reaction Ru(C6H6)(chd)* → Ru(C6H6)* + chd* on Ru(0001) precovered with 7.5 NH per nm², 1.59 nm² cell, chd: 1,3-cyclohexadiene by rev-vdW-DF2 (remark: this method missed its lab check on clean surfaces' barriers; the clean surface's value is doubtful; DFT didn't follow the whole path; it binds differently on the clean surface) -> energy of the transition state less that on the clean surface, both relative to the gas 1.65 eV
bromine-assisted abstraction CH3OH* + Br* → CH3O* + HBr* on Mo(110) precovered with 5.3 Br per nm², 1.12 nm² cell by optB88-vdW//rev-vdW-DF2 (remark: the same calculation in rev-vdW-DF2 missed its lab check on clean surfaces' barriers) -> energy of the transition state less that on the clean surface, both relative to the gas 0.75 eV